{"compound": "LiAgIn2Se3Te", "space_group": "P1, No. 1", "method": "GGA-PBEsol", "formation enthalpy [eV per atom]": -0.5}